DFT results

Q: What does r2SCAN+rVV10 give for an atomically thin sheet of TaSnS$_4$ (P2$_1$/m, No. 11) (2 layers)?
A: The workfunction is 5.75 eV.

Q: What does GGA-PBEsol give for ordered InSe$_{0.5}$S$_{0.5}$(100) (P2/m, No. 10) (13.9 Å film)?
A: The workfunction is 5.30 eV.

Q: What does LDA give for the (100) surface of Ti4Nb4Zn (I4/mmm) (9.4 Å film)?
A: The workfunction is 3.15 eV.

Task: estimate the r²SCAN result for the (101) surface of Mn2FeB2 (P4/mbm) (7.7 Å film) (remark: doubtful).
Answer: workfunction 4.25 eV

Task: estimate the GGA-PBEsol result for a (110)-oriented slab of Au$_3$Sn$_2$Sb (about 13 Å thick (on the ordered crystal's own axes), with In for the outermost Sn).
Answer: workfunction 4.31 eV

Q: What does HSE give for Hf$_2$Ni$_3$Cu$_4$(001) (C2/m, No. 12) (6.0 Å film)?
A: The workfunction is 4.62 eV.

Q: What does GAM give for Cu$_7$Zn$_2$(10$\bar{1}$0) (P$\bar{6}$2m, No. 189) (12.0 Å film)?
A: The workfunction is 4.46 eV.

Task: estimate the HSE result for TaCuGe(001) (Pnma, No. 62) (11.1 Å film).
Answer: workfunction 4.29 eV

Task: estimate the PBEsol+SOC result for a (001)-oriented slab of Pt$_6$Ni$_2$Al (about 8 Å thick (on the ordered crystal's own axes), with Pd for the outermost Pt).
Answer: workfunction 4.81 eV

Q: What does LDA give for the (11-20) surface of NiAuSnSb (P3m1) (4.1 Å film)?
A: The workfunction is 4.43 eV.

Q: What does r²SCAN give for the (110) surface of Ti5Ru4Al (P4/mmm) (6.5 Å film)?
A: The workfunction is 4.59 eV.

Task: estimate the vdW-DF-C09 result for Ta$_3$W$_4$Mo$_2$(0001) (P$\bar{3}$m1, No. 164) (16.5 Å film).
Answer: workfunction 3.30 eV